Computed values

DFT (PBEsol) predicts that the band of the symmetric C-H stretch of CH3 bonded to Si (3 modes per cell) at the reacting site after the step O-H* + SiMe3(NMe2) → O-SiMe3* + HNMe2 on (001) facet of monoclinic HfO2 hydroxylated to 7.6 bridging OH sites per nm² (1.1 nm² cell) (remark: such values missed their lab check in r2SCAN+rVV10; the product may have lower forms) has a mean harmonic wavenumber weighted by IR intensity of 2942 cm⁻¹.

transition-state theory on PBE0-D3(BJ) gives the gas-phase reaction GeMe3(NHiPr) → GeMe3(NH2) + propene (remark: not checked against measurements) a lg(k∞/s⁻¹) at T = 200 °C of -15.9, a lg(k∞/s⁻¹) at T = 300 °C of -10.8 and a lg(k∞/s⁻¹) at T = 400 °C of -7.2.

hybrid DFT (HSE06) gives the H interstitial in ferroelectric orthorhombic ZrO2 (remark: a lower state may be missing; the host's gap may be too narrow) a (−/+) defect level above the top of the valence band of 3.98 eV and a (−/+) defect level below the bottom of the conduction band of 1.54 eV.

r2SCAN-D4//PBE0-D3(BJ) gives the gas-phase reaction Ta(NtBu)(NEtMe)3 + H2O → Ta(NtBu)(NEtMe)2(OH) + HNEtMe (remark: not checked against measurements; the reactants first form a complex; the barrier from the reactants' complex may be much higher) an enthalpy of activation at 298 K (one step, relative to separated reactants) of -18.0 kJ mol⁻¹.

LAK ΔSCF on r2SCAN geometries gives the nearest metal to an H on metal at an O vacancy holding two H (charge +2) in amorphous In-Ga-Zn-O (In:Ga:Zn = 10:1:1) (remark: not checked against measurements; a learned potential made the glass; without the cell's charged background, about 0.2 eV higher per unit of positive charge) an avg. ΔBE(In 3d) (4 In sites, vs. mean In BE of the defect-free film) of 0.32 eV, a min. ΔBE(In 3d) (4 In sites, vs. mean In BE of the defect-free film) of 0.21 eV and a maximum ΔEB(In 3d) over 4 In-occupied sites, referenced to the mean for In in the defect-free film of 0.60 eV.

PBE0-D3(BJ) gives the gas-phase reaction PMe3 + H2O → PMe2(OH) + CH4 a modulus of the imaginary harmonic frequency of the transition structure of 704 cm⁻¹, a d(O-H) of the breaking bond in the transition state of 1.055 Å, a d(P-C) of the breaking bond in the transition state of 2.346 Å, an internuclear distance of the partially formed C-H bond in the activated complex of 1.585 Å and an internuclear distance of the partially formed P-O bond in the activated complex of 2.041 Å.

r2SCAN+rVV10 gives BBr3 adsorbed on bare Cu(111) (coverage 1.14 per nm², intact) (remark: at best metastable, as a reacted form is lower in r2SCAN+rVV10) a shortest Br-Cu bond length between adsorbate and surface of 2.55 Å, a shortest B-Cu bond length between adsorbate and surface of 2.24 Å and a maximum change in B–Br bond length upon adsorption of 0.181 Å.

PBEsol ΔSCF on r2SCAN+rVV10 geometries predicts that an O atom (in C3H6O; bonded to C, and to Si of the surface) of reacted acetone (turned into C4H9O (with CH3 from the slab, on Si)) on non-crystalline SiO2 carrying 4.1 Si-CH3 terminations per nm² of surface (coverage 0.69 per nm²) (remark: not checked against measurements; one small patch, and a learned potential made the glass; other products may be lower) has a core-level O 1s binding-energy shift (relative to O bonded to C in gaseous acetone) of -0.84 eV.